compound & space group & case & method & CBM depth below vacuum [eV] \\
\hline
AlP & - & (110) thin film, roughly 10 angstroms thick & HSE06 hybrid DFT & 4.55 \\
(10$\bar{1}$0) 2H-SiC surface & P6$_3$mc, no. 186 & film thickness: 21.4 Å, termination: H & r2SCAN meta-GGA & 2.28 \\